DFT results

amorphous SiO$_{2}$ surface bearing 4.1 OH groups per nm², reaction O-H* + Ru(tmm)(CO)3 → O-Ru(CO)3(tmm·H)* (Ru(tmm)(CO)3 = tricarbonyl(trimethylenemethane)ruthenium) at a full inhibitor layer of (dimethylamino)trimethylsilane (bound by SiMe3(NMe2) + H* → SiC3H9* + C2H7N; 2.8 per nm²), supercell area 1.45 nm², p$_{gas}$ = 10 Pa
functional: transition-state theory on r2SCAN+rVV10
remark: not checked against measurements; an unconfirmed saddle; one patch of a glass that a learned potential made; the slab has a lower form; with estimated vibrations
Arrhenius activation energy E$_{a}$ with the adsorbed state as initial state, T = 250 °C: 2.79 eV
log10 of the forward prefactor in s⁻¹ at 250 °C, with the adsorbed state as the initial state: 11.9
log10(k/s⁻¹) from the adsorbed state at 250 °C: -14.9
log10(k$_{rev}$/s⁻¹) at 250 °C: 5.3
log10 of the gross forward rate per site in s⁻¹ at 250 °C, not corrected for the reverse reaction: -24.3